Calculated properties

Li2YScSe4 (P2/m), V(Li) (q = 0) (site 1 of 2), supercell size: 32 atoms, reference: pure elements | r2SCAN+D3(BJ) | formation enthalpy 3.26 eV